crystal & system & theory & remark & gain of s electrons in the atom's sphere (relative to the same atom without the defect) \\
\hline
low-density a-InGaZnO₄ model with ρ = 5.24 g·cm⁻³ & In atom (with a share of the trapped electrons; neighbours O at 2.16, 2.18 and 2.19 Å; nearest metal Ga at 3.07 Å; 2.86 Å from the defect) at interstitial H (charge -1; as a hydroxyl; nearest metals Zn at 2.4 Å, In at 2.7 Å, Zn at 2.8 Å, In at 2.9 Å and In at 2.9 Å) & r2SCAN meta-GGA & a learned potential made the glass; it may ionize in a larger cell; metals trap two of the electrons, and in HSE06 such forms are almost never as stable as charge +1 & 0.20 \\